According to r2SCAN meta-GGA, silicon-site phosphorus (P(Si)) in alpha-quartz silica (net spin 1 μB at charge 0 and 0 μB at charge -1, in a metastable form at charge -1) (remark: one charge is never the lowest (negative U)) has a mass-weighted displacement ΔQ between charge states 0 and -1 of 2.61 amu^½ Å and a largest shift in atomic position between the relaxed 0 and -1 charge states of 0.25 Å. At the LAK on r2SCAN geometries level, an In atom (bonded to 6 O; 3.66 Å from the defect) at an O vacancy (charge +2; the missing O was bonded to 2 In and 1 Ga; nearest metals Ga at 2.1 Å, In at 2.4 Å, In at 2.7 Å, Ga at 3.0 Å and Ga at 3.4 Å) in amorphous oxide of In and Ga in the atomic ratio 1:2 (remark: such values missed their lab check, which had only other elements; a learned potential made the glass) shows a quadrupole coupling constant C_Q of ¹¹⁵In of 167 MHz. According to rev-vdW-DF2, SiH2Br adsorbed on Si-terminated NbSi2(10-12) (remark: some starts fell apart, so it may be short-lived) has a q_ads (Bader) of -0.55 e, an adsorption-induced work function change at a coverage of one adsorbate per 1.53 nm² of 0.07 eV and a harmonic ν_max of the adsorbate of 1446 1/cm. According to LC-ωPBE-D3(BJ)/SMD//B3LYP-D4, the aqueous oxidation of the Si-H bond of Si(SiH3)3-H (a cluster model of silicon) by HO2⁻ (3 further explicit waters, etchant at 1 mol/L, multistep oxidation) (remark: this method missed its lab check; the change with temperature is unreliable) has a per-bond log10 TST rate (rate in s⁻¹) for 1 M etchant at T = 80 °C of -5.6. At the r2SCAN meta-GGA level, a Ga atom (bonded to 4 O; 2.72 Å from the defect) at interstitial H (charge -1; as H on metal; nearest metals Ga at 1.8 Å, Zn at 1.8 Å, Zn at 2.0 Å, Ga at 2.7 Å and In at 3.5 Å) in a-InGaZnO4 cooled at a rate of 270 × 10¹² K/s (remark: such values missed their lab check; a learned potential made the glass; usually not the lowest form at this charge) shows a nuclear quadrupole coupling constant C_Q of ⁷¹Ga of 22.6 MHz and an asymmetry parameter of the nuclear quadrupole interaction of 0.12. According to transition-state theory on r2SCAN+rVV10, the reaction P=O + NH3 → P(NH2)-OH of one molecule with one P=O bond in BPSG (Si28B6P4O75 model, Si:B:P = 14:3:2) (at one 1.45 Å bond picked as typical, with the attacked P bonded to O at 1.45, O at 1.56, O at 1.57 and O at 1.58 Å, and the double bond's O to 1 P) (remark: not checked against measurements; the glass is a bond-switching model; no tunnelling or back reaction) has a base-10 logarithm of the ZPE-inclusive rate prefactor in s⁻¹ at 900 °C of 11.0. At the r2SCAN+rVV10 level, Pt_5 cluster on the clean TiN(100) surface (unreacted with the surface) (remark: this method missed its lab check; a larger cell may hold a lower, longer shape) shows an energy of the heaped or upright form less the flat-lying form of 0.01 eV. According to r2SCAN on r2SCAN+rVV10 geometries, a C atom (bonded to 3 H and Si; one of 2 alike) of intact adsorbed SiMe2Cl2 on bare RuAl(110) (coverage 1.00 per nm²) (remark: at best metastable, as a reacted form is lower; the hole is probably overscreened in this small cell) has a Q_Bader of C (final state, incl. core-hole charge) of -1.47 e and a number of electrons gained by the adsorbate on core-hole formation from Bader analysis, which overestimates the charge transfer of 0.41. According to HSE06 hybrid DFT, substitutional aluminum next to a monovacancy (Al(Si)–V(Si)) in diamond cubic silicon (charge -2, spin 1/2, about C2h symmetry, nucleus: Si with 3 Si at 2.35 to 2.41 Å and 1 Al at 2.74 Å, with the most spin, mean of 4 alike) (remark: the isotropic part lacks core polarization) has an isotropic hyperfine interaction with the ²⁹Si nucleus of -155 MHz and a ²⁹Si anisotropic HFCC A_aniso (A∥ = A_iso + 2A_aniso) of -16.1 MHz. According to HSE06 on r2SCAN+rVV10 geometries, AlN:Sc (45.8 cat%), layered hexagonal structure with the layers fixed flat (stress-free, one quasi-random Al26Sc22N48 cell) (remark: this method missed its lab check) has a theoretical energy band gap (counting any defect levels) of 2.36 eV. At the HSE06 + Boltzmann transport with a constant relaxation time level, Ge1 Pd2 Y1 [Pnma] (r2SCAN structure, axes c < b < a) (remark: the same calculation in r2SCAN missed its lab check on Hall coefficients for a constant mean free path; so anisotropic that a polycrystal's value can lie far from the mean) shows an initial slope dρ_H/dB of the ordinary Hall resistivity for B ∥ a at 295 K (negative if electron-like) of -14.3 ×10⁻¹⁰ m³/C, an ordinary RH (B ∥ b, B → 0, 295 K) of 2.68 ×10⁻¹⁰ m³/C, a RH (ordinary, B → 0, B ∥ c, T = 295 K, negative if electron-like) of -9.80 ×10⁻¹⁰ m³/C and an ordinary RH at 295 K (low-field limit, directional average, negative if electron-like) of -7.13 ×10⁻¹⁰ m³/C. According to transition-state theory on r2SCAN+rVV10, HfCl4 adsorbed on a full inhibitor layer of trimethylamine (bound by NMe3 → C3H8N* + ½ H2; 3.2 per nm²), less one molecule per cell, on bare Ru(0001) (1.57 nm² cell, gas at 10 Pa) (remark: not checked against measurements; with estimated vibrations) has a base-10 logarithm of the equilibrium fractional coverage of the intact adsorbate at 250 °C, without reactions of 0.0.